Calculated properties

| crystal | system | method | remark | lg(k/s⁻¹) for the reaction starting from the adsorbed state, 250 °C |
|---|---|---|---|---|
| amorphous HfO2 surface with an OH density of 6.7 nm⁻² | reaction O-H* + Hf(NMe2)4 → O-Hf(NMe2)3* + HNMe2 (Hf(NMe2)4 = tetrakis(dimethylamido)hafnium) at a full inhibitor layer of p-toluidine (bound by toluidine + OH* → C7H8N* + H2O; 4.2 per nm²), 1.19 nm² periodic slab, gas held at 10 Pa | transition-state theory on rev-vdW-DF2//r2SCAN+rVV10 | not checked against measurements; from a constrained structure, not a true saddle; one patch of a glass that a learned potential made; with estimated vibrations | -48.5 |